DFT results

Calculations on an O atom (bonded to 2 In and 2 Zn; 3.14 Å from the defect) at an O vacancy (charge 0; the missing O was bonded to 1 Ga and 2 Zn; nearest metals Ga at 1.6 Å, Zn at 1.7 Å, Zn at 1.7 Å, Zn at 3.0 Å and Zn at 3.2 Å) in non-crystalline In–Ga–Zn oxide with [In]:[Ga]:[Zn] = 5:1:3 with HSE06 on r2SCAN geometries (remark: such values missed their lab check; a learned potential made the glass) yield a ¹⁷O quadrupolar coupling constant C_Q of -2.75 MHz.
With DFT (r2SCAN), we obtain for an O atom (bonded to 1 Ga and 3 Zn; 2.37 Å from the defect) at interstitial H (charge -1; as a hydroxyl; nearest metals Zn at 2.1 Å, Ga at 2.4 Å, In at 2.5 Å, Zn at 2.6 Å and Zn at 2.7 Å) in amorphous InGaZnO4 (a-InGaZnO4) (remark: such values missed their lab check; a learned potential made the glass; metals trap two of the electrons, and in HSE06 such forms are almost never as stable as charge +1; includes a lasting rearrangement of the glass; the sign means little, as η is near 1) a ¹⁷O quadrupolar coupling constant C_Q of -1.40 MHz and a quadrupole asymmetry parameter η of 0.93.